{"formula": "In₅P₄Sb", "sg": "R3m, #160", "xc": "PET-OMat-S (machine-learned potential)", "volume per atom [A^3/atom]": 28.3}
{"formula": "Zr₃AlN", "sg": "Cmcm, #63", "case": "-1.5% axial strain in the [001] direction", "xc": "r2SCAN", "volume per atom [A^3/atom]": 17.4}
{"formula": "MgAl₂Se₄", "sg": "P4̄2m, #111", "case": "P4̄2m ordering", "xc": "PET-OMat-S (machine-learned potential)", "volume per atom [A^3/atom]": 25.8}
{"formula": "Pb5S2Te3", "sg": "R-3m", "xc": "PET-OMAD-S (machine-learned potential)", "volume per atom [A^3/atom]": 30.2}